First-principles data

trigonal Ga₂In₂SSe₃ [P3m1, No. 156], neutral Ga-site vacancy (site 2 of 4), 48 atoms per supercell
functional: LDA
remark: doubtful
net spin moment of the cell: 0.000 μB
largest spin moment on one atom: 0.000 μB

hexagonal Bi₂ZnSr₆ [P-62m, No. 189], (10-10) slab, 15.3 Å slab
functional: PBEsol
surface energy: 0.5 J/m²

Ti3Ir [Immm], (010) surface, 6.6 Å film
functional: r2SCAN
mean distance to the nearest neighbour: 2.595 Å
distance between the film's outermost nuclei: 4.587 Å
shortest distance between two atoms: 2.547 Å

rhombohedral ZnGeN₂ [R3m, No. 160], neutral Ge-site vacancy, 28 atoms per supercell, pure elements as reference
functional: PBEsol
formation energy: 4.8 eV

trigonal Zn₈S₄Se₃Te [P3m1, No. 156], neutral Se-site vacancy (site 2 of 3), 48 atoms per supercell, pure elements as reference
functional: r2SCAN
formation energy: 3.9 eV

triclinic MoAsP [P1, No. 1]
functional: r2SCAN
density: 7.023 g/cm³
mean distance to the nearest neighbour: 2.351 Å
lattice constant a: 5.962 Å
lattice constant b: 6.084 Å
lattice constant c: 6.085 Å
mean distance from P to its nearest neighbour: 2.282 Å

SrZrO3 [Pmc21]
functional: r2SCAN
onset of strong absorption (10 per μm): 4.685 eV
reflectance at 589 nm: 12.70 %
refractive index at 589 nm: 2.107
extinction coefficient at 589 nm: 0.000
refractive index at 193 nm: 2.547
extinction coefficient at 193 nm: 0.991

tetragonal PtNi₃Nb₈ [I4mm, No. 107]
functional: MACE-MPA-0 (machine-learned potential)
shear modulus (Hill average): 65.65 GPa
Young's modulus (Hill average): 177.0 GPa
highest zone-centre vibration of the computed cell: 225.1 cm⁻¹
energy of mixing from Nb2Pt and Nb2Ni in the P4/nmm structure: -7.955 meV/atom
Poisson's ratio (Hill average): 0.348
longitudinal speed of sound in a polycrystal: 5.434 km/s